Computed values

Compound; Symmetry; Theory; Result
CaMgPd4Sn2; R-3m; r2SCAN; "field gradient Vzz (Ca) -1.27 ×10²¹ V/m²; field gradient's asymmetry (Ca) 0.00; quadrupole coupling size (Ca) 1.25 MHz; highest NQR line (Ca) 0.268 MHz; field gradient Vzz (Mg) -0.59 ×10²¹ V/m²; field gradient's asymmetry (Mg) 0.00"
KNd(SO4)2; P21/c; r2SCAN; "field gradient Vzz (K) -0.91 ×10²¹ V/m²; field gradient's asymmetry (K) 0.89; quadrupole coupling size (K) 1.33 MHz; highest NQR line (K) 0.748 MHz"
AgV(SO4)2; R-3; r²SCAN+U; "field gradient Vzz (Ag) 4.14 ×10²¹ V/m²; field gradient's asymmetry (Ag) 0.00; field gradient Vzz (V) 7.33 ×10²¹ V/m²; field gradient's asymmetry (V) 0.00; quadrupole coupling size (V) 9.21 MHz; highest NQR line (V) 1.97 MHz"
Hf4AlC2; Cmcm; r2SCAN; "field gradient Vzz (Al) 1.37 ×10²¹ V/m²; field gradient's asymmetry (Al) 0.16; quadrupole coupling size (Al) 4.84 MHz; highest NQR line (Al) 1.45 MHz; field gradient Vzz (C) -0.39 ×10²¹ V/m²; field gradient's asymmetry (C) 0.94"